Computed values

Formula & Case & Functional & Remark & Co 2p3/2 BE (vs. EF, one-point calibration to experiment) [eV] \\
\hline
bare Co(0001) surface & surface Co atom (bonded to 9 Co, and to 2 C of the adsorbate; 0.2 Å above the adsorbate-free surface's top heavy atom) beside the adsorbed product of the step ZnEt2 → ZnEt* + Et*, coverage 1.19 per nm² & r2SCAN ΔSCF on r2SCAN+rVV10 geometries & its lab check passed, but had no case like this; its calibration, in a metal, may not carry over; the product may have lower forms; about the mean of a spin-split line & 778.38 \\